Computed values

- hexagonal La2O3 [P-3m1], Hf on La's site next to N on O's site, charge +3, at a 4-fold site of O, C1 symmetry, atom: the defect's N, with 1 O, 1 Hf and 3 La as neighbours: DFT-r2SCAN single-atom spring constant k_max along the stiffest direction with all other atoms clamped 34.1 eV/Å², self-force constant along the middle principal axis with the rest of the lattice frozen 7.69 eV/Å², on-site IFC (softest axis, other atoms fixed) 4.34 eV/Å²
- Te diffusion in bulk fcc Rh: RPBE (remark: the same calculation in r2SCAN missed its lab check) relative energy of substitutional Te, referenced to the most stable Te state there 0.00 eV, energy difference between the substitutional Te–vacancy pair on Rh sites and the most stable state of Te there 1.16 eV
- cubic GaAs, O on the As site adjacent to a vacant As site, total magnetization (μB): 0 for q = 0, 1 for q = -1: HISS (remark: one charge is never the lowest (negative U); the same atoms are lower as another defect; such barriers missed their lab check, and real ones can be far lower) electron capture barrier E_b (classical, CCD, initial charge state q = 0) 0.01 eV, Marcus activation energy for electron capture by the defect in charge state 0 0.01 eV, nonradiative hole capture barrier in the Marcus approximation, charge state -1 before capture 0.69 eV
- amorphous indium gallium zinc oxide with an atomic ratio of In:Ga:Zn = 1:2:1, Ga atom (with a share of the trapped electrons; neighbours O at 1.85, 1.88 and 1.89 Å; nearest metal Ga at 2.47 Å; 1.59 Å from the defect) at an O vacancy (charge 0; the missing O was bonded to 1 In and 2 Ga; nearest metals Ga at 1.6 Å, Ga at 1.6 Å, In at 2.9 Å, Ga at 3.1 Å and Zn at 3.1 Å): DFT-r2SCAN (remark: not checked against measurements; a learned potential made the glass; with the core hole its sign may differ) initial-state Ga 1s core-level binding energy shift relative to the Ga average in the defect-free film -0.24 eV, initial-state ΔBE(Ga 1s) vs. the same atom without the defect 0.06 eV
- amorphous In-Ga oxide (In:Ga = 1:1), O atom (bonded to 1 In and 2 Ga; 2.91 Å from the defect) at an O vacancy holding two H (charge +2; as one H on metal and a hydroxyl; the missing O was bonded to 3 Ga; nearest metals Ga at 1.9 Å, Ga at 2.0 Å, Ga at 2.4 Å, In at 3.3 Å and Ga at 3.3 Å): DFT-r2SCAN (remark: not checked against measurements; a learned potential made the glass; without the cell's charged background, about 0.2 eV higher per unit of positive charge; with the core hole its sign may differ) initial-state O 1s core-level binding energy shift relative to the O average in the defect-free film 0.42 eV, initial-state ΔBE(O 1s) vs. the same atom without the defect 0.32 eV
- (101̄0)-oriented β-Si₃N₄ covered by NH₂ and NH species at respective areal densities of 4.5 and 4.5 per nm², etch step (*N)3Si(NH2) + HCl(g) → (*N)3SiCl + NH3(g) (HCl replacing NH2), cell area 1.32 nm²: r2SCAN+rVV10 ZPE(separated products) − ZPE(separated reactants) 0.05 eV
- clean Al(100) + 3.1 F/nm², recoil ejection of AlF from the surface, kick along the outward normal to the group AlF as a whole with ligands that it shared with its neighbours, which has 7 Al-Al and 1 F-Al bonds to the surface and whose Al lies 3.82 Å below the highest atom, 1.27 nm² cell at 0 K: DFT-r2SCAN mean length of its Al-Al bonds to the surface before the kick 2.85 Å, interatomic distance in the F–Al bond to the surface before momentum transfer 1.71 Å, Al-F bond length within the group before the kick 2.01 Å, net Bader (AIM) charge on the group in the pre-recoil state -0.55 e, Bader partial charge on the recoil aluminum atom before it is kicked 0.39 e, average QTAIM charge of the Al atoms directly bonded to it before the impulse 0.32 e
- reactant-complex minimum on the gas-phase potential energy surface for the protolysis ZrF₄ + CH₃CH(CH₃)OH → Zr(CH₃CH(CH₃)O)F₃ + HF, singlet state: PBE0-D3(BJ)//ωB97X-D3(BJ) (remark: not checked against measurements) H_rel (298 K, separated reactants as zero) -82.6 kJ/mol
- V_O with 2 Al on 2 neighbouring Hf sites near the m-HfO₂(001)/a-SiO₂ interface, 0.2 Å from interface 1, on the monoclinic HfO₂ side: DFT-HSE06 (remark: one site in one model; this method missed its lab check) isotropic HFCC (29Si) of the atom with the largest spin population, charge state -1 -1264.3 MHz
- fluorinated bixbyite In₂O₃(111) bearing 3.4 F per nm² in bridging sites, recoil ejection of F from the surface, PKA: outermost F with 2 F–In bonds to the surface, direction: outward normal, cell: 1.78 nm², temperature: 0 K: r2SCAN molecular dynamics (remark: not checked against measurements; the fragment may still share charge with the slab where its flight was stopped) estimated asymptotic outward kinetic energy of F for an initial recoil energy of 5.29 eV 0.16 eV
- OH-covered a-HfO₂ (6.7 per nm²), recoil ejection of Hf(OH) from the surface, surface-normal impulse toward the vacuum on all of Hf(OH), linked to the slab by 6 Hf–O bonds, its Hf located 2.22 Å below the uppermost atom, 1.19 nm² cell at 0 K: r2SCAN molecular dynamics (remark: not checked against measurements; it probably comes clear as an ion, and the cost of making it neutral is counted; may be off, as the trajectory didn't conserve energy well; a learned potential made the glass) estimated kinetic energy of outward center-of-mass motion of escaped Hf(OH)₅ for a recoil of 14.71 eV 0.05 eV
- Ni(111) (clean surface), ordered monolayer of the alkyne C20H38 (R-C≡CH → RCC* + ½ H2, R = octadecyl), coverage 4.81 molecules nm⁻², 1 per surface cell: rev-vdW-DF2 (remark: not checked against measurements) grafting energy per molecule from the vapour onto the ungrafted surface (favourable when negative) -3.27 eV, grafting energy per unit area from the vapour onto the ungrafted surface (negative = favourable) -15.7 eV/nm², surface work function prior to functionalisation 5.38 eV
- Ga₃AlP₄ [No. 215], Cr on the Al site, alloy with an ordered atomic arrangement: DD-RSH-CAM (remark: this method missed its lab check on levels) ZPL position for electron capture by a center of charge 0 1.40 eV, E_rel (e⁻ capture at q = 0) 0.23 eV, mean phonon energy of the q → q − 1 electron-capture transition with q = 0 35 meV, lower bound to the Huang-Rhys S factor for electron capture at a centre in charge state 0 6.6, classical activation energy for non-radiative electron capture by a centre of charge 0 1.50 eV, luminescence band maximum for radiative capture of an electron by the defect with charge 0 1.17 eV
- interstitial Ni in a-SiCN:H with 21 at.% H, q = +2 e, Fermi level in mid-gap, arithmetic mean over the global-minimum sites of the cells: DFT-r2SCAN (remark: not checked against measurements; the glass is a bond-switching model; the guest binds to a flaw of the glass in some cells; the glass settled further in some cells) E_sol (ref. bulk Ni) 2.07 eV, E_sol vs. isolated Ni atom -2.52 eV
- Al2O3 on In0.5Ga0.5As(110), Al atom (bonded to 4 O at 1.79 to 1.89 Å and 1 F at 1.83 Å; bonded to the added F; 1.4 Å into the amorphous Al2O3 from the interface) at a Ga dangling bond (backed by three As) with added F (charge 0; 0.6 Å into the In0.5Ga0.5As from the interface) in a stack: HSE06 ΔSCF (remark: atoms' shifts narrowly missed their lab check; one small model of the interface; the alloy is an ordered stand-in; the frozen core made Al's shifts 12% off in test molecules) Al 2p core-level shift with respect to the mean binding energy in the interior of a-Al₂O₃ without the defect -0.24 eV
- hydroxylated β-Ga₂O₃(010) surface (5.8 terminal OH nm⁻², 5.8 bridging OH nm⁻²), reaction O-H* + O-Ga(OH)2* → (O)2Ga(OH)* + H2O (condensation; following O-H* + GaMe3 → O-GaMe2* + CH4 and then O-GaMe2* + H2O → O-GaMe(OH)* + CH4 and then O-GaMe(OH)* + H2O → O-Ga(OH)2* + CH4; the grafted Ga is bonded to one O and one OH of the surface), 1.37 nm² supercell: r2SCAN+rVV10 (remark: not checked against measurements; a higher saddle may lie on the way; may be largely strain; the path ends above the lowest product, and the step's own rise may be far lower) overall energy barrier including desorption (largest rise from any state to a later one) 1.77 eV
- amorphous indium gallium zinc oxide with an atomic ratio of In:Ga:Zn = 1:1:4, In atom (bonded to 4 O and 1 H; to 5 O without the defect; 1.89 Å from the defect) at an O vacancy holding two H (charge 0; as two H on metals; the missing O was bonded to 2 In and 2 Zn; nearest metals In at 2.0 Å, Zn at 2.1 Å, Zn at 2.2 Å, In at 2.9 Å and Ga at 3.1 Å): HSE06 on r2SCAN geometries (remark: such values missed their lab check, which had only other elements; a learned potential made the glass) QCC C_Q for In-115 187 MHz
- RuSi [No. 221], Br interstitial, lowest-energy site, Br referenced to gas-phase Br₂: RPBE on rescaled r2SCAN geometries (remark: not checked against measurements; the small cell strains the interstitial, raising its energy) heat of solution without zero-point correction 10.32 eV, solution energy E_sol with r²SCAN ZPE 10.35 eV
- Al-precovered Mo(321) (5.4 Al per nm²) with adsorbed MoCl₅, supercell area of 1.11 nm²: r2SCAN+rVV10//rev-vdW-DF2 (remark: the same calculation in rev-vdW-DF2 missed its lab check on clean surfaces; it may split as it lands) adsorption energy (negative values indicate binding) -5.14 eV
- InAs [No. 216], uniaxial deformation normal to the (111) planes, Poisson effect suppressed: DFT-r2SCAN volumetric strain at a tensile strain of 18% 18.0 %
- Y₂Si₂O₇ in non-crystalline form, one Ar atom: PBE0-D3(BJ) on r2SCAN+rVV10 geometries (remark: not checked against measurements; a learned potential made the glass; in some cells one of the path's saddles is unconfirmed, so the barrier may be too low, or a lower path may be missing) energy barrier for permeation from the gas phase to the highest saddle point on the most favourable path through the glass, median across 5 simulation cells 3.84 eV, activation energy for diffusion, from the most stable site to the top of the easiest path through the glass (median of 5 cells) 3.13 eV
- w-AlN, Li on the Al site, charge 0, spin 1, about Cs symmetry, nucleus: Al with 4 N at 1.87 to 1.91 Å, 1.89 Å from the atom with the most spin, mean of 2 alike: DFT-HSE06 ²⁷Al C_Q 5.22 MHz, electric field gradient asymmetry parameter 0.44, atomic spin population (Voronoi partitioning) -0.003 electrons, s contribution to the site's PAW-sphere spin magnetisation -0.003 electrons, p contribution to the site's PAW-sphere spin magnetisation -0.005 electrons, N_d↑ − N_d↓ in the atom's PAW sphere 0.003 electrons
- (110) SrTiO₃/SrZrO₃ perovskite SL, 2+2 cation planes per period, relaxed, P1c1, pseudocubic a ≤ b, single-domain at 0 K, no strain relaxation under field: DFT (LDA) (remark: the same calculation in r2SCAN+rVV10 missed its lab check; the cell is polar, so this may be a frozen ferroelectric's response; omits the quantum motion that keeps real SrTiO3 non-polar) average total (electronic + ionic) dielectric constant 54.2, total (electronic + ionic) out-of-plane dielectric constant 72.5, zero-frequency relative permittivity along a 65.2, static dielectric constant along b 65.2, c-axis static dielectric constant 32.4
- Ru(0001) (clean surface), ordered monolayer of the carboxylic acid C12H22O2 (R-COOH → RCOO* + ½ H2, R = undec-10-enyl): optB88-vdW on rev-vdW-DF2 geometries (remark: not checked against measurements; a small difference, which magnifies errors) reaction energy ΔE_r per molecule inserted into the monolayer (from 3.97 to 4.54 molecules/nm², negative if downhill) -3.1 eV, reaction energy ΔE_r per molecule inserted into the monolayer (from 4.54 to 5.29 molecules/nm², negative if downhill) -2.0 eV
- GeO₂ in non-crystalline form, reaction Ge-O + CH3OH → Ge-OCH3 + H-O of one molecule with one Ge-O bond, breaking one 1.75 Å bond, chosen for its low saddle-point energy, between an attacked Ge with 4 O ligands and a leaving O linking 2 Ge at an angle of 113°: r2SCAN+rVV10 (remark: not checked against measurements; a learned potential made the glass) energy of the molecular precursor state relative to the gas-phase molecule plus the empty glass -0.81 eV
- a-GaZnO (Ga:Zn = 2:1), O atom (bonded to 2 Ga and 2 Zn; 2.94 Å from the defect) at interstitial H (charge -1; as H on metal; nearest metals Zn at 1.7 Å, Ga at 1.7 Å, Ga at 2.8 Å, Ga at 3.0 Å and Ga at 3.4 Å): LAK on r2SCAN geometries (remark: such values missed their lab check; a learned potential made the glass; usually not the lowest form at this charge) electric quadrupole coupling constant C_Q of the O-17 nucleus 2.42 MHz
- HfZrO₄ [No. 7], Ta on the Hf site adjacent to a H interstitial, polar orthorhombic phase, Hf and Zr in alternate (001) planes, charge -1, spin 1/2, about C1 symmetry, nucleus: O with 1 Ta at 2.12 Å, 2 Zr at 2.19 to 2.23 Å and 1 Hf at 2.26 Å, 2.12 Å from the atom with the most spin: r2SCAN on HSE06 geometries ¹⁷O quadrupolar coupling constant C_Q 1.72 MHz, atomic spin population (Voronoi partitioning) 0.037 electrons
- N on O's site near the interface of amorphous Al2O3 on amorphous InGaZnO4, 0.4 Å into the amorphous Al2O3 from interface 2, at a site bonded to 2 Al + 2 In: DFT-HSE06 (remark: one site in one model) net spin moment, q = +1 0.00 μB, d(N–O), shortest bond of the N atom, q = +1 1.490 Å, net atomic charge on the N atom from IAO population analysis, charge state +1 -0.64 e
- MgZnO₂ in space group Pmc2₁ doped to 2.6×10²¹ cm⁻³ with Nb on the Zn sublattice (12.5% of sites), ordered alloy host, neutral periodic dopants, undoped r2SCAN lattice kept, Wyckoff site symmetry m, no SOC: TASK on r2SCAN geometries (remark: not checked against measurements; the host is distorted throughout the cell; another form is close in energy, and other methods may prefer it) change in energy with doping of the lowest level split from the top of the valence band, for majority spin -0.512 eV, majority-spin VB edge spectral weight in the lowest split component 14 %, energy of the second-lowest majority-spin VBM-derived level relative to the undoped VBM -0.122 eV, spectral weight of the second-lowest-energy component of the split valence band maximum in the majority-spin channel 49 %
- Ge:V (Fd-3m, [V] = 3.4×10²⁰ cm⁻³, 0.781% of Ge sites), non-SOC calculation, ordered array of neutral impurities, host at its undoped r2SCAN lattice constants, conduction band edge defined at L: TASK on r2SCAN geometries (remark: not checked against measurements) v_doped/v_undoped (band velocity at the Fermi surface, supercell folding corrected) 0.86, retained spectral weight (unfolded band, Fermi surface) 89 %, V-derived fraction of the band at the Fermi level E_F 5.9 %, contribution of the replaced host atom to the band at the Fermi surface before doping 0.8 %
- adsorbate-free θ-phase TaN(0001) with Ta as the top layer, ordered monolayer of the carboxylic acid C7H6O2 (R-COOH → RCOO* + ½ H2, R = phenyl): r2SCAN+rVV10 on rev-vdW-DF2 geometries (remark: this kind of calculation missed its lab check; at one density or more, a carboxylate has bent over, and binds through its carbon too; at one density or more, a packing with broken molecules is lower, so the layer may not last; at one density or more, a ring has leant over, and binds through its carbons) molecular areal density of lowest energy per molecule (candidates 3.36, 3.84 and 4.48) 3.36 molecules/nm²
- alpha-Al₂O₃, Cl on the O site, total magnetization (μB): 1 for q = 0, 0 for q = -1: DFT-r2SCAN (remark: one charge is never the lowest (negative U); such energies were too low in their lab check) vertical optical ionization energy, electron to the conduction band, initial charge state -1 2.34 eV, vertical emission energy for radiative hole capture at charge state -1 4.81 eV